DFT-HSE06 run on Co3Se4O10Cl2 (C2/m), In substituting for Co (site 1 of 2), 1 in 6 (remark: doubtful: it includes the strain energy of another functional's geometry) finished: substitution energy = 2.11 eV
DFT-r2SCAN run on ScMnF5 (C2/c), neutral Cu interstitial, 28-atom cell finished: net spin moment of the cell = 19 μB, largest spin moment on one atom = 4.388 μB